- YKSiS4 (P21): r2SCAN E_f -1.65 eV atom⁻¹
- Na5AsSe4Br2 (Amm2): GLLB-SC computed Eg,dir − Eg (GLLB-SC) 0.03 eV
- Mg4TiN4 (P-1): AMSET without the carriers' screening of phonons (r²SCAN's bands fitted to HSE06's, with spin-orbit coupling) μp at 900 K from AMSET 1 cm² V⁻¹ s⁻¹, AMSET-calculated p-type power factor maximized over carrier concentration at 900 K 3.2 μW/(cm K²), thermoelectric power from AMSET for 10¹⁹ holes/cm³ at 900 K 605 μV/K, ZT_max (p-type, T = 900 K, κph assumed) 0.27, hole drift mobility along the second-best axis at T = 900 K from AMSET 0.0 cm² V⁻¹ s⁻¹, intrinsic hole–polar-phonon scattering rate at 900 K 493.1 per ps
- rocksalt PbTe: r²SCAN+rVV10 mass per unit volume 8.13 g cm⁻³, energy relative to competing phases -282 meV/atom, E_coh per atom 3.29 eV atom⁻¹; vs experiment: density = 8.16 g/cm³ (altaite, 293 K), cohesive energy = 465 kJ/mol (heats of formation)
- CdNa2TeS (P3m1): AMSET without the carriers' screening of phonons (r²SCAN's bands fitted to HSE06's, with spin-orbit coupling) μp at 600 K from AMSET 7 cm² V⁻¹ s⁻¹, AMSET-calculated p-type power factor maximized over carrier concentration at 600 K 3.4 μW/(cm K²), thermoelectric power from AMSET for 10¹⁹ holes/cm³ at 600 K 357 μV/K, ZT_max (p-type, T = 600 K, κph assumed) 0.17, hole drift mobility along the second-best axis at T = 600 K from AMSET 11 cm² V⁻¹ s⁻¹, intrinsic hole–polar-phonon scattering rate at 600 K 349.6 per ps
- In3AsS2 (Pmn21): HSE06 computed direct gap Eg^dir 1.46 eV
- GaHg2CuS4 (I-42m), temperature: 300, mass of: Hg, mass: 66.6: Boltzmann equation in r²SCAN, with Hg's mass set to 66.6 κl,avg (300 K, BTE, r2SCAN, mass of one element modified) 1.46 W m⁻¹ K⁻¹, lattice thermal conductivity along the most conductive direction at 300 K (BTE, r2SCAN, atomic mass of one element changed) 1.60 W m⁻¹ K⁻¹, smallest principal component of the lattice thermal conductivity tensor at 300 K from the Boltzmann transport equation with r²SCAN and a modified mass for one element 1.17 W m⁻¹ K⁻¹, κ_lat anisotropy ratio (max/min) at 300 K from the r2SCAN phonon BTE with mass substitution on a single element 1.37, κ_lat (avg., isotopically pure, 300 K, r2SCAN-BTE, mass of one element modified) 1.46 W m⁻¹ K⁻¹, mean phonon Γ/ω at 300 K (r2SCAN BTE, atomic mass of one species altered) 5.46 %
- Ga2GeO5 (Pnnm): DD-r²SCANH with spin-orbit coupling computed band gap Eg 6.17 eV
- Ga2ZnNiMgLi (P3m1): r2SCAN net magnetization 0.00 μB/atom
- FeSrSbO6 (P312): r2SCAN V/N 13.5 A^3/atom
- AlGd3O6 (P-1): HSE06, on the structure from r²SCAN, of the electrons alone, at long wavelengths HSE06 birefringence 0.027, n_HSE06 1.964
- (130)-oriented V2B surface (I4/m): r2SCAN surface formation energy 3.84 J m⁻²